crystal	case	functional	remark	log₁₀ of the first-order rate constant for reaction from the adsorbed state, in s⁻¹, at 100 °C	log₁₀ of the first-order rate constant for reaction from the adsorbed state, in s⁻¹, at 200 °C	log₁₀ of the first-order rate constant for reaction from the adsorbed state, in s⁻¹, at 300 °C	log₁₀ of the first-order rate constant for reaction from the adsorbed state, in s⁻¹, at 400 °C
α-cristobalite SiO2(101) with 4.9 single silanols per nm²	reaction O-H* + CoCl2(tmeda) → O-CoCl(tmeda)* + HCl (first ligand exchange; tmeda = tetramethylethylenediamine), 1.63 nm² cell	transition-state theory on HSE06-D3(BJ)//r²SCAN+rVV10	r2SCAN+rVV10 missed its lab check on barriers; the products lie above the transition state; the saddle may be that of another motion	-1.5	1.4	3.3	4.7